First-principles data

* orthorhombic SSeTeZn3 (Imm2), P at the Se position, substitution level 1/5: DFT-LDA (remark: doubtful: it includes the strain energy of another functional's geometry) substitution energy 1.6 eV
* rhombohedral InMn2O6Sc (R3), Ga at the In position, substitution level 1/4: r²SCAN+rVV10 substitution energy -0.2 eV
* tetragonal Br4I2K2Te (I4/m), Se at the Te position, substitution level 1/4: SevenNet-0 (machine-learned potential) substitution energy 1.3 eV
* monoclinic AsIn4P2Sb (Cm), Se at the As position (site 2 of 2), substitution level 1/4: AM05 (remark: doubtful: it includes the strain energy of another functional's geometry) substitution energy -0.1 eV
* tetragonal Ge7Ir5 (I4mm), Ru at the Ir position (5-fold site), substitution level 1/15: GGA-PBEsol substitution energy 0.3 eV
* L12 FePt3 (Pm-3m), Li substituting for Pt, 1 in 24: PET-OMat-S (machine-learned potential) (remark: not the ground state) substitution energy -0.6 eV
* hexagonal AsHfPZr (P6_3mc), Se at the P position, substitution level 1/8: PET-OMAD-S (machine-learned potential) substitution energy 0.8 eV
* orthorhombic MoSe8Ti2W (Imm2), Cl at the Se position (site 3 of 4), substitution level 1/16: r²SCAN (remark: doubtful: it includes the strain energy of another functional's geometry) substitution energy -1.0 eV